amorphous InGaZnO4 of low density (4.75 g/cm³), O atom (bonded to 2 In, 1 Ga and 1 Zn; 2.52 Å from the defect) at an O vacancy holding two H (charge 0; as two H on metals; the missing O was bonded to 2 In and 1 Ga; nearest metals Ga at 1.7 Å, In at 2.0 Å, In at 2.4 Å, Ga at 3.3 Å and Zn at 3.8 Å)
functional: r2SCAN
remark: such values missed their lab check; a learned potential made the glass
¹⁷O quadrupolar coupling constant C_Q: 4.23 MHz
electric field gradient asymmetry parameter: 0.17